Task: estimate the HSE06+D3(BJ) result for C10H18Br2N4Se2Sn in No. 2 (remark: doubtful: it includes the strain energy of another functional's geometry).
Answer: heat of formation -0.18 eV atom⁻¹

Q: What does PET-MAD-S 1.6 (machine-learned potential) give for Au3Mg5 in No. 65?
A: The heat of formation is -0.50 eV atom⁻¹.

Task: estimate the SevenNet-0 (machine-learned potential) result for Hg4Se3S in No. 215.
Answer: heat of formation -0.19 eV atom⁻¹

Q: What does DFT (r2SCAN) give for NbKRb2O4 in No. 121?
A: The heat of formation is -2.36 eV atom⁻¹.

Q: What does PBEsol+D3 give for AgSbS2 in No. 99?
A: The heat of formation is -0.25 eV atom⁻¹.
When AgSbS2 (phase not stated) is measured, the formation enthalpy is -103 kJ/mol (298 K, EMF).

Q: What does DFT-PBEsol give for Cr4Ta5 in No. 139?
A: The heat of formation is 0.03 eV atom⁻¹.

Q: What does hybrid DFT (HSE06) give for BaSeP2O8 in No. 12?
A: The heat of formation is -2.09 eV atom⁻¹.

Task: estimate the TM result for SnCo4 in No. 166 (remark: doubtful: it includes the strain energy of another functional's geometry).
Answer: heat of formation 0.40 eV atom⁻¹